First-principles data

tetragonal BaMgPt$_{2}$Si (space group #119) by PBEsol -> formation energy -0.74 eV per atom
MgZr3N (space group Pmmm) by MACE-MPA-0 (machine-learned potential) -> formation energy -0.71 eV per atom
tetragonal ScTiNbAu (space group #99) by HSE06 -> formation energy -0.22 eV per atom
orthorhombic Ca$_{2}$BiInS$_{5}$ (space group #36) by PBEsol -> formation energy -1.21 eV per atom